First-principles data

We ran PBEsol on a neutral zinc-site vacancy (site 1 of 2) in orthorhombic Rb2S4Zn3 in Ibam (periodic cell with 36 atoms) and found that its net spin moment of the cell is 2 μB and its largest spin moment on one atom is 0.242 μB.